| Crystal | System | Method | Remark | Nuclear quadrupole coupling constant C_Q of ⁶⁷Zn [MHz] |
|---|---|---|---|---|
| a-InGaZnO<sub>4</sub> obtained at a quenching rate of 270 K ps⁻¹ | Zn atom (bonded to 5 O; to 4 O without the defect; 3.49 Å from the defect) at interstitial H (charge -1; as a hydroxyl; nearest metals Zn at 2.5 Å, Ga at 2.8 Å, In at 2.9 Å, Zn at 3.0 Å and Ga at 3.1 Å) | HSE06 on r2SCAN geometries | such values missed their lab check; a learned potential made the glass; metals trap two of the electrons, and in HSE06 such forms are almost never as stable as charge +1; includes a lasting rearrangement of the glass | -19.5 |